First-principles data

At the RPBE on r2SCAN geometries level, Sn impurity in TaC [Fm-3m] (rich limits set by the pure elements or spontaneous vacancies, ignoring other compounds) (remark: the same calculation in r2SCAN missed its lab check) shows an equilibrium activation energy for diffusion by the Ta vacancy mechanism, relative to its most stable site (Ta-rich limit) of 7.38 eV, a Q (V_C mechanism, equilibrium, Ta-rich, from the most stable site) of 6.19 eV, a Q (V_Ta mechanism, equilibrium, C-rich, from the most stable site) of 6.97 eV and an equilibrium activation energy for diffusion by the C vacancy mechanism, relative to its most stable site (C-rich limit) of 7.44 eV.
According to RPBE on r2SCAN geometries, Au impurity in TaN [P-62m] (rich limits set by the pure elements or spontaneous vacancies, ignoring other compounds) (remark: the same calculation in r2SCAN missed its lab check; may not be converged with the cell's size; this route is in doubt) has an equilibrium activation energy for diffusion by the Ta vacancy mechanism, relative to its most stable site (Ta-rich limit) of 5.82 eV and a Q (V_Ta mechanism, equilibrium, N-rich, from the most stable site) of 3.85 eV.
At the RPBE on r2SCAN geometries level, Bi impurity in Ta2C [P-3m1] (rich limits set by the pure elements or spontaneous vacancies, ignoring other compounds) (remark: the same calculation in r2SCAN missed its lab check) shows an equilibrium activation energy for diffusion by the Ta vacancy mechanism, relative to its most stable site (Ta-rich limit) of 7.81 eV and a Q (V_Ta mechanism, equilibrium, C-rich, from the most stable site) of 6.82 eV.